r²SCAN+rVV10 gives antipolar orthorhombic (Pbca) ZrO2 with Al on 12.5% of the cation sites and compensating vacancies on 3.12% of the O sites (clamped to the polar phase's (001) plane at 0% biaxial strain, in its own lowest orientation, one quasi-random Zr28Al4O62 cell) a mean Bader charge of Al of 2.59 e, a mean Bader charge of Zr of 2.68 e and a mean Bader charge of O of -1.38 e.